Computed values

With DFT (r2SCAN), we obtain for an O atom (neighbours Ga at 1.84 Å (which has 4 O), Ga at 1.87 Å (5 O), In at 2.09 Å (5 O); 2.75 Å from the defect) at an O vacancy holding one H (charge +1; as H on metal; the missing O was bonded to 1 In, 1 Ga and 1 Zn; nearest metals Ga at 2.0 Å, In at 2.3 Å, Zn at 2.5 Å, Ga at 2.8 Å and Ga at 3.2 Å) in amorphous InGaZnO4 (remark: not checked against measurements; a learned potential made the glass; without the cell's charged background, about 0.2 eV higher per unit of positive charge; with the core hole its sign may differ) an initial-state chemical shift of the O 1s binding energy from its mean in the defect-free film of 0.23 eV and an O 1s binding energy shift in the initial-state approximation, relative to the same atom without the defect of 0.37 eV.